GFN1-xTB (tight binding) predicts that rhombohedral Si8Ge7S (R3m) (large pair separation) (remark: doubtful: the reference from which the result counts may be unsound) has a defect–defect interaction energy (negative if attractive) of 1.634 eV.
r2SCAN+D3(BJ) gives monoclinic Pt2Sn2SbS7 (Pm) (intermediate pair) (remark: doubtful) a defect–defect interaction energy (negative if attractive) of -0.230 eV.
DFT-PBE gives rhombohedral Sn3ZrAsTe7 (R-3m) (intermediate pair) (remark: doubtful: it includes the strain energy of another functional's geometry) a defect–defect interaction energy (negative if attractive) of -0.042 eV.
DFT-PBE gives trigonal InZn7S8 (P3m1) (intermediate pair) (remark: doubtful: it includes the strain energy of another functional's geometry) a defect–defect interaction energy (negative if attractive) of -0.177 eV.
DFT-PBE gives triclinic Ge3Si8P (P1) (intermediate pair) (remark: doubtful: the cells may differ in a second way, such as a distortion that only some of them made, so their differences needn't come from the stated change) a defect–defect interaction energy (negative if attractive) of 0.028 eV.
LAK gives triclinic GaGe8Si3 (P1) (large pair separation) (remark: doubtful: it includes the strain energy of another functional's geometry) a defect–defect interaction energy (negative if attractive) of -0.065 eV.